First-principles data

1. AlMgPt<sub>6</sub> (Fm-3m): DFT-PBEsol lowest zone-center optical phonon frequency (negative if imaginary) 53.59 cm-1
2. CuMgBa (P4/nmm): DFT-HSE06 D(E) averaged from about 0.2 eV below to about 0.2 eV above E<sub>F</sub> 0.756 states/eV per atom
3. Ti<sub>3</sub>Te<sub>4</sub> (R-3m): r2SCAN+rVV10 magnetic moment 0.56 μB per atom
4. ordered Sn<sub>0.25</sub>Ge<sub>0.5</sub>Si<sub>0.25</sub>O<sub>2</sub> (P-4): DFT-HSE06 calculated electronic band gap 5.24 eV